Calculated properties

At the r2SCAN meta-GGA level, trigonal KAgSeO₄ (P31c) shows an energy separation between the two highest valence bands of 0.00 eV. At the r2SCAN meta-GGA level, monoclinic RhNbO₄ (P2/c) shows an energy separation between the two highest valence bands of 0.36 eV.